DFT results

According to ωB97X-D3(BJ), the gas-phase formation of Hf(CH3O)3Br and CH3OH from Hf(CH3O)4 and HBr by protonolysis has a distance between the newly bonded Hf and Br atoms in the first product of 2.53 angstrom, a Mayer bond order of the new Hf-Br bond in the first product of 0.93, a Hf Hirshfeld charge (first product) of 0.80 e, a length of the newly formed H–O bond in the second product of 0.96 angstrom and a H–O Mayer bond order in the second product (new bond) of 0.98.